Simulation summary

With HISS, we obtain for interstitial F next to interstitial H in monoclinic HfO2 in P21/c (net spin 1 μB at charge +1 and 0 μB at charge 0) (remark: the host also self-traps holes; such values missed their lab check) a Franck-Condon photoionization energy for hole release from charge +1 of 3.24 eV.